{"compound": "Cu7Zn2", "system": "(10-10) film, about 12 Å thick, with Ag for the outermost Cu", "method": "DFT (PBEsol)", "density of states within about 0.2 eV of the Fermi level [states/eV per atom]": 0.356}
{"compound": "Mo-Rh compound MoRh2", "space_group": "Pnma, orthorhombic", "system": "(001) surface, 16.4 Å film", "method": "HISS", "density of states within about 0.2 eV of the Fermi level [states/eV per atom]": 0.449}
{"compound": "zirconium oxide Zr3O", "space_group": "R-3c, rhombohedral", "system": "(10-10) surface, 8.1 Å film", "method": "hybrid DFT (HSE06)", "density of states within about 0.2 eV of the Fermi level [states/eV per atom]": 0.362}
{"compound": "La-Co-Bi compound La3Co3Bi", "space_group": "P63/m, hexagonal", "system": "(0001) surface, 8.5 Å film", "method": "DFT (r2SCAN)", "density of states within about 0.2 eV of the Fermi level [states/eV per atom]": 0.554, "spin polarisation near the Fermi level [%]": -23.72, "largest spin moment on one atom [μB]": 0.589}